Computed values

- Li₄Mo₃O₈ [R3m]: r²SCAN shear modulus 88 GPa, Young's modulus 219 GPa